The Ca_Ga-As_N complex in α-gallium mononitride (charge 0, spin 1/2, about C3v symmetry, nucleus: Ga with 4 N at 1.96 to 1.97 Å, 3.12 Å from the atom with the most spin) was studied in PBEsol on HSE06 geometries (remark: the isotropic part lacks core polarization), where its ⁶⁹Ga isotropic hyperfine coupling equals -1.62 MHz and its b(⁶⁹Ga) (axial hf term, A∥ = a + 2b) equals 0.58 MHz. Within r2SCAN, S on Zn's site in zinc-blende ZnS in F-43m (net spin 1 μB at charge +1 and 0 μB at charge 0) (remark: such values missed their lab check) is found to have a Franck–Condon relaxation energy in charge state 0 after a vertical transition from charge state +1 of 0.64 eV. Within RPBE on r2SCAN geometries, an additional bismuth atom in the amorphous WSi2 matrix (relaxed from the largest voids, mean over sites) (remark: not checked against measurements; a learned potential made the glass) is found to have a solution energy referenced to bulk Bi of 2.50 eV. Within PBEsol ΔSCF on r2SCAN geometries, the Ge_Y-F_O complex in bixbyite yttrium sesquioxide (charge -2, on the Y site with 6 O at 2.25 to 2.33 Å, atom: Ge with 2 O at 1.96 to 1.99 Å, part of the defect) (remark: such values missed their lab check) is found to have a Ge 2p core-level binding energy shift relative to substitutional Ge on the Y site in charge state +1 of -3.39 eV. An O atom (bonded to 4 Zn; 2.85 Å from the defect) at an O vacancy holding two H (charge +2; as one H on metal and a hydroxyl; the missing O was bonded to 2 In and 2 Zn; nearest metals Zn at 1.9 Å, Zn at 1.9 Å, In at 2.6 Å, In at 2.9 Å and Zn at 3.3 Å) in In-Zn-O in the amorphous phase (In:Zn at. ratio 1:5) was studied in r2SCAN (remark: such values missed their lab check; a learned potential made the glass; the sign means little, as η is near 1), where its electric quadrupole coupling constant C_Q of the O-17 nucleus equals -2.50 MHz and its asymmetry ηQ of the quadrupole coupling tensor equals 0.98. Within rev-vdW-DF2, the reaction Ti(CH3)2(NH3)Cp2* → Ti(CH3)(NH3)Cp2* + CH3* on N/Ti-terminated TiN(100) (remark: this method missed its lab check) is found to have an activation barrier relative to the adsorbed reactant of 0.60 eV. defective SrZrO3 in the perovskite structure with 1 O vacancy and 1 Zr-site Ca per 8 f.u. (lowest arrangement found, stress-free, space group P1, pseudocubic axes a ≤ b ≤ c) was studied in r2SCAN+rVV10 (remark: this method missed its lab check; the cell is polar, so this may be a frozen ferroelectric's response), where its soft-mode frequency (E ∥ a) equals 43 cm⁻¹, its soft TO mode frequency for E ∥ b equals 233 cm⁻¹, its soft-mode frequency (E ∥ c) equals 217 cm⁻¹, its soft-mode fraction of the ionic dielectric constant along a equals 0.23, its fractional soft-mode contribution to ε_ion along b equals 0.11 and its ratio of the soft-mode dielectric strength to the ionic permittivity along c equals 0.08. a Ge3≡Ge• dangling bond near the GeO2/Ge(001) interface (1.5 Å into the Ge from interface 2, total charge 0, reaction: Ge-H + H2O → Ge-OH + H2) was studied in RPBE (remark: one path at one site in one model; not checked against measurements), where its energy barrier from the initial state to the transition state equals 1.68 eV.